Calculated properties

| formula | space group | method | calculated band gap [eV] |
|---|---|---|---|
| monoclinic Cs₂IF₇ | C2/c, #15 | HSE06 | 5.00 |
| trigonal Mn₄NbHf | P-3m1, #164 | r²SCAN | 0.00 |
| Zr3ZnGa3 | C2/m | r²SCAN | 0.00 |
| monoclinic Cr₂TlSe₄ | P2/m, #10 | HSE06 | 0.00 |